Simulation summary

Calculations on the (010) face of Ni5Mn (Cmmm) (slab thickness = 10.5 Å) with DFT-HSE06 (remark: doubtful: it includes the strain energy of another functional's geometry) yield a surface energy per unit area of 2.21 J m⁻².
Calculations on the (111) surface of Ir3Rh (Pm-3m) (17.6 Å film) with PET-MAD-S 1.6 (machine-learned potential) yield a surface energy per unit area of 2.44 J m⁻².